monoclinic SrSiAs$_2$ [C2/c, #15]
functional: r2SCAN+rVV10 shifted to the HSE06 gap
refractive index n for 589 nm light polarised normal to (001): 3.40
refractive index for 589 nm light polarised parallel to the b-axis: 3.50
refractive index along the a axis at 589 nm: 3.51

Sr3TeS2 [P-3m1]
functional: r2SCAN+rVV10 shifted to the HSE06 gap
n(E ⊥ c) at 589 nm: 2.32
c-axis refractive index at 589 nm: 2.31

HgGa2SeS3 [P1]
functional: r2SCAN shifted to the HSE06 gap
principal index of refraction at λ = 589 nm with vibration direction 54° from c: 2.66
principal index of refraction at λ = 589 nm with vibration direction 36° from c: 2.70
RI at 589 nm (vibration direction 42° from b): 2.75

orthorhombic LaBiMn$_2$O$_6$ [Pmc2$_1$, #26]
functional: r2SCAN+U shifted to the HSE06 gap
refractive index along the a axis at 589 nm: 2.64
refractive index for 589 nm light polarised parallel to the b-axis: 2.90
c-axis refractive index at 589 nm: 2.78

rhombohedral Tm$_2$SiI$_2$ [R-3m, #166]
functional: r2SCAN+rVV10 shifted to the HSE06 gap
n(E ⊥ c) at 589 nm: 2.46
c-axis refractive index at 589 nm: 3.25

LaNbRh2Bi2 [Pmn21]
functional: r2SCAN shifted to the HSE06 gap
refractive index along the a axis at 589 nm: 5.90
refractive index for 589 nm light polarised parallel to the b-axis: 6.28
c-axis refractive index at 589 nm: 5.82

Ag2CO3 [C2/c]
functional: r2SCAN shifted to the HSE06 gap
principal index of refraction at λ = 589 nm with vibration direction 14° from c: 1.88
refractive index for 589 nm light polarised parallel to the b-axis: 2.03
589 nm refractive index along an indicatrix axis inclined at 17° to a: 2.06

monoclinic (NH$_4$)$_2$Cu$_3$(PO$_3$F)$_4$ [P2$_1$/c, #14]
functional: r2SCAN+rVV10 shifted to the HSE06 gap
index of refraction at 589 nm approximately perpendicular to the bc-plane: 1.59
refractive index for 589 nm light polarised parallel to the b-axis: 1.63
principal index of refraction at λ = 589 nm with vibration direction 8° from c: 1.65